GGA-PBEsol predicts that the Au₂Ho (001) surface (space group I4/mmm, #139) (t_film = 9.0 Å) has a magnetic moment per atom of 1.16 μB/atom. r²SCAN+D3(BJ) gives a free-standing 2D crystal of PtVSe₃Te (space group Pm, #6) (1 monolayer) a magnetic moment per atom of 0.17 μB/atom. GGA-PBEsol gives a thin (10-10)-oriented layer of AlCrTaC (~8 Å thick, indexed on the ordered crystal's axes) (remark: doubtful) a magnetic moment per atom of 0.09 μB/atom. r2SCAN meta-GGA predicts that double perovskite RuNiLa₂O₆ has a magnetic moment per atom of 0.40 μB/atom. HSE06 hybrid DFT predicts that L12 AlFe₃ has a magnetic moment per atom of 2.08 μB/atom. As measured, AlFe3 (Fm-3m) has a saturation moment per atom of 1.3 μB. r2SCAN meta-GGA predicts that the Pt₂Fe (10-10) surface (space group P-62m, #189) (t_film = 6.4 Å) has a magnetic moment per atom of 1.39 μB/atom. GGA-PBEsol gives the Fe₂C (010) surface (space group Pbcm, #57) (t_film = 9.7 Å) a magnetic moment per atom of 0.97 μB/atom. LDA+U predicts that NiLiNaKO₂ (space group I-4m2, #119) has a magnetic moment per atom of 0.17 μB/atom. HSE12s gives the (11-20) surface of Ta2VO6 (space group P-31m) (10.3 Å film) a magnetic moment per atom of 0.33 μB/atom. HISS predicts that Al₂TbSi₂ (space group P-3m1, #164) (remark: doubtful: the run may have ended in a false, metastable or unconverged electronic or spin state) has a magnetic moment per atom of 1.13 μB/atom. vdW-DF-cx gives VCsSe₂ (space group C2/c, #15) a magnetic moment per atom of 0.45 μB/atom. HSE06 hybrid DFT gives the (100) surface of ReCr2O6 (space group P42/mnm) (6.7 Å film) a magnetic moment per atom of 0.70 μB/atom. HSEsol predicts that the (11-20) surface of CoNi3 (space group P-6m2) (3.7 Å film) (remark: doubtful: the cells may be in different spin or electronic states, so their differences needn't come from the stated change) has a magnetic moment per atom of 1.18 μB/atom. rev-vdW-DF2 gives a free-standing 2D crystal of CrSnInF₆ (space group P3, #143) (1 monolayer) a magnetic moment per atom of 0.33 μB/atom. GGA-PBEsol predicts that the Co₆Ti₅Sc (001) surface (space group Immm, #71) (t_film = 18.9 Å) has a magnetic moment per atom of 0.12 μB/atom. GGA-PBEsol gives the Fe₃Si₄ (010) surface (space group C2/m, #12) (t_film = 7.2 Å) a magnetic moment per atom of 0.37 μB/atom.